## Si(111), with one H on each top Si atom, etch step (*Si)GeH(OH)2 + H2O(g) → *SiH + GeH(OH)3(g) (H2O breaking the last Ge-Si back bond), 1.15 nm² cell
ωB97M-V//r2SCAN+rVV10 results
remark: not checked against measurements
adsorption energy before reaction (negative if bound): -0.38 eV
reaction energy (from the separated reactants to the separated products): 0.12 eV
reaction energy (from the separated reactants to the adsorbed products, before desorption): -0.13 eV
desorption energy of the gaseous product: 0.24 eV

## the aqueous cleavage of the Si-O bond of Si(NH2)3-OSiH3 (a cluster model of silicon oxynitride) by H3PO4, 3 further explicit waters, etchant at 1 mol/L, associative path
PBE0-D3(BJ)/SMD//B3LYP-D4 results
remark: this method missed its lab check; in ωB97M-V/SMD it lies below a neighboring minimum, so is no barrier from that side
Gibbs energy of the second transition state relative to the separated reactants (2 H transfers, 25 °C): 1.0 kJ/mol

## the gas-phase dissociative ionization e⁻ + CFClBr2 → CClBr2 + F⁺ + 2 e⁻
ωB97M-V//ωB97X-D3(BJ) results
thermochemical threshold energy at 0 K: 21.93 eV

## amorphous In-Zn oxide (In:Zn = 2:1), In atom (bonded to 6 O; 3.81 Å from the defect) at an O vacancy (charge 0; the missing O was bonded to 3 In; nearest metals In at 1.7 Å, In at 1.8 Å, In at 2.8 Å, In at 3.3 Å and In at 3.7 Å)
HSE06 on r2SCAN geometries results
remark: such values missed their lab check, which had only other elements; a learned potential made the glass
quadrupole coupling C_Q of ¹¹⁵In: -319 MHz

## clean ruthenium (0001) surface, HfCl4 adsorbed on a full inhibitor layer of butanethiol (bound by BuSH → C4H9S* + ½ H2; 5.7 per nm²), lateral cell area: 1.57 nm²
transition-state theory on optB88-vdW//r2SCAN+rVV10 results
remark: not checked against measurements; with estimated vibrations
log10 of the rate constant of molecular desorption in s⁻¹ (150 °C): 12.1
log10 of the rate constant of molecular desorption in s⁻¹ (250 °C): 13.0

## intermediate in the insertion SiH2Cl2(g) + SiH2(g) → SiH3SiHCl2(g), S = 0, old bonds retained and new bonds formed, not on the reaction path
ωB97X-D3(BJ) results
entropy at 298 K and 1 bar relative to the separated reactants: -157.8 J/(mol K)
Si-H distance (additional bond between the two reactants): 1.94 Å
Si-H Mayer bond order (additional bond between the two reactants): 0.24
total Hirshfeld charge on the first reactant's atoms: -0.07 e

## freestanding HfO2 membrane with (100) faces and 8 cation layers, derived from the tetragonal P42/nmc polymorph, Miller indices referred to a 3.6 × 3.6 × 5.2 Å cell, 1 HF adsorbed per 37 Å² surface cell on each side
r2SCAN on r2SCAN+rVV10 geometries results
remark: not checked against measurements; it may have no barrier to the lower form; rough, as the bare film leaves this phase; only metastable
energy change from the bare film (per HF taken up, negative if favorable): -2.009 eV

## pyridine adsorbed on bare CoSi2(111), ending in a Si-Co-Si trilayer, molecularly adsorbed at 0.91 per nm²
r2SCAN+rVV10 results
shortest bond from adsorbate N to surface Si: 1.92 Å
largest change in C-N bond length on adsorption: 0.014 Å
largest change in C-C bond length on adsorption: -0.012 Å

## zinc blende GaN with In on 50% of the cation sites, stress-free, one quasi-random Ga24In24N48 cell
r2SCAN+rVV10 results
volume per cation site: 26.51 Å³

## Al adatom on bcc W(110), one per surface cell, A = 114 Å² per surface cell
PBEsol + Boltzmann transport results
remark: the same calculation in r2SCAN missed its lab check
diffuseness 1 - p of electron scattering (share of drift momentum lost, 0 if specular): 0.311
added resistivity times thickness per surface of a thick film (averaged over current directions): 4.18 μΩ cm nm
added resistivity times thickness per surface of a thick film (current along [001]): 5.10 μΩ cm nm
added resistivity times thickness per surface of a thick film (current along [1-10]): 3.26 μΩ cm nm
diffuse-scattering cross-section per defect: 28.6 Å²
rise in resistivity times thickness over the clean surface's, scaled to one defect per nm²: 3.84 μΩ cm nm

## the aqueous cleavage of the Si-O bond of Si(OH)3-OSiH3 (a cluster model of SiO2) by water (helped by NH4⁺), 3 further explicit waters, etchant at 1 mol/L, associative path
r2SCAN-D4/SMD//B3LYP-D4 results
remark: this method missed its lab check
Gibbs energy of the reactant complex relative to the separated reactants (25 °C): 12.0 kJ/mol
Gibbs energy of the first intermediate relative to the separated reactants (adduct, 25 °C): 70.3 kJ/mol
Gibbs energy of the second intermediate relative to the separated reactants (adduct, 25 °C): 76.1 kJ/mol
Gibbs energy of the product complex relative to the separated reactants (25 °C): 27.7 kJ/mol

## monoclinic ZrO2, point defect N_O, charge -1, at a 4-fold site of O, C1 symmetry, atom: the defect's N, with 4 Zr and 1 O as neighbours
DFT (r2SCAN) results
single-atom (Einstein) wavenumber (stiffest axis, with all other atoms held): 640 cm-1
single-atom (Einstein) wavenumber (middle axis, with all other atoms held): 566 cm-1
single-atom (Einstein) wavenumber (softest axis, with all other atoms held): 521 cm-1

## Al(C2H5)2(ads) + TiI4(ads) → Al(C2H5)2I(ads) + TiI3(ads) on Al-terminated γ-TiAl(110)
rev-vdW-DF2 results
remark: the saddle has no imaginary mode on a rigid slab; the program warned about an electronic state; close to its periodic image, so may depend on the cell's size; a reactant or product has no intact minimum
Ti-I distance in the transition state (breaking bond): 3.80 Å
Al-I distance in the transition state (forming bond): 3.42 Å
net Bader charge on the adsorbate in the transition state: -2.00 e

## the gas-phase reaction GaH2(NHtBu) → GaH + tBuNH2
ωB97M-V//PBE0-D3(BJ) results
remark: not checked against measurements
activation enthalpy at 298 K (one step): 250.7 kJ/mol
Gibbs energy of activation at 298 K and 1 bar (one step): 248 kJ/mol
Gibbs energy of activation at 500 K and 1 bar (one step): 247 kJ/mol
Gibbs energy of activation at 700 K and 1 bar (one step): 246 kJ/mol

## wurtzite GaN (P63mc), Cr on Ga's site, net spin 3 μB at charge 0 and 4 μB at charge -1
DD-r2SCAN results
remark: such values missed their lab check
emission width at 0 K (hole capture at charge -1): 0.50 eV

## InGaZnO4 (P2/m), Hf on In's site next to a vacancy of O, with its cations ordered, on the In site with 6 O neighbours at a mean 2.19 Å and the O site with 3 In + 1 Zn neighbours at a mean 2.12 Å, net spin 1 μB at charge +2 and 0 μB at charge +1, in a metastable form at charge +2
HISS + one-dimensional multiphonon theory with HSE06 coupling results
remark: one charge is never the lowest (negative U); the pair isn't bound at some charges; one vibration describes it poorly; near or past the s-wave limit, so it only shows fast capture; such values missed their lab check badly, and real capture can be far faster
direct multiphonon capture cross-section at 300 K (electron capture at charge +2): 1.1e-11 cm²

## O vacancy with added H near the amorphous HfO2/amorphous InGaZnO4 interface, a-HfO2 side of interface 1, d = 1.1 Å
HISS results
remark: one site in one model; shallow levels aren't counted; the passivant doesn't stay bonded at the defect; a nearby site is lower; a lower state of another sort isn't counted; includes a wider rearrangement of the stack
stable charge across the gap of amorphous InGaZnO4: 3 e

## CH3NCH2(ads) → CH3NCH(ads) + H(ads) on Ni-terminated δ-Ni2Si(100) (axes b < a < c)
harmonic transition-state theory on optB88-vdW//rev-vdW-DF2 results
remark: the same calculation in rev-vdW-DF2 missed its lab check on barriers
log10 of the forward rate constant in s⁻¹ (200 °C): 8.0
log10 of the forward rate constant in s⁻¹ (300 °C): 8.7
log10 of the forward rate constant in s⁻¹ (400 °C): 9.2
log10 of the backward rate constant in s⁻¹ (300 °C, per site at unit coverages): 8.9
log10 of the reaction probability per collision from the gas (300 °C): 0.0

## Hf_Ir in Ir(111) (site depth 2.2 Å)
rev-vdW-DF2 results
height of Hf above the clean surface's top atoms: -2.09 Å
displacement of Hf from the lattice site: 0.09 Å
distance from Hf to the nearest Ir: 2.70 Å
Bader charge of Hf: 1.67 e
largest displacement of a host atom: 0.09 Å

## alpha-Al2O3 (R-3c), Sb on Al's site, net spin 1 μB at charge -1 and 0 μB at charge -2
HISS results
remark: such barriers missed their lab check, and real ones can be far lower
classical capture barrier from the configuration-coordinate curves (electron capture at charge -1): 0.01 eV
Marcus capture barrier (electron capture at charge -1): 0.01 eV

## indium- and vanadium-doped TiO2 anatase (1 In and 1 V in place of titanium in 8 formula units), lowest arrangement found, stress-free, space group Cmm2
r2SCAN+rVV10 results
remark: not checked against measurements
share of O in the valence band edge: 0.94
share of Ti in the valence band edge: 0.05
share of V in the conduction band edge: 0.80
share of O in the conduction band edge: 0.11
share of Ti in the conduction band edge: 0.06

## clean molybdenum (110) surface, reaction SiH3(NiPr2) → SiH2(NiPr2)* + H* (SiH3(NiPr2) = (diisopropylamino)silane) at a full inhibitor layer of aniline (bound by aniline → C6H6N* + ½ H2; 2.6 per nm²), less one molecule per cell,, 1.54 nm² surface unit cell, gas-phase pressure of 10 Pa
transition-state theory on optB88-vdW//r2SCAN+rVV10 results
remark: not checked against measurements; from a constrained structure, not a true saddle; other bonds change too; the true top may be higher; with estimated vibrations
log10 of the reverse rate constant in s⁻¹ (250 °C): 5.0

## zinc-blende BP (F-43m), interstitial Li, charge +1, no free-carrier scattering
HSE06 (partly with r2SCAN force constants) + T-matrix and Boltzmann transport results
remark: the same calculation in r2SCAN missed its lab check on dopants that give free carriers
lattice thermal conductivity at 300 K (1e17 defects/cm³): 535 W/(m K)
lattice thermal conductivity at 300 K (1e18 defects/cm³): 533 W/(m K)
lattice thermal conductivity at 300 K (1e19 defects/cm³): 514 W/(m K)
lattice thermal conductivity at 300 K (1e20 defects/cm³): 408 W/(m K)
lattice thermal conductivity at 300 K (1e21 defects/cm³): 218 W/(m K)

## amorphous Si3N4 with 4.3 NH2 and 4.3 NH per nm², trimethoxy(propyl)silane adsorbed, 1.16 nm² cell
r2SCAN+rVV10 results
remark: one patch of a glass that a learned potential made; the slab has a lower form
change in the cell's dipole moment on adsorption (positive if its positive end points outward): 0.18 e Å
zero-point correction to the adsorption energy: 0.06 eV
harmonic entropy of adsorption (250 °C, 1 bar): -221 J/(mol K)